Simulation summary

We ran ωB97X-D3(BJ) on the gas-phase ligand exchange Ta(C2H5)(CH3)3Cl + Zn(C2H5)2 → Ta(C2H5)2(CH3)3 + Zn(C2H5)Cl and found that its singlet TS entropy relative to isolated reactants (T = 298 K, p = 1 bar) is -258.8 J/(mol K) and its ΔZPVE from the separated reactants to the singlet TS is 12.3 kJ mol⁻¹.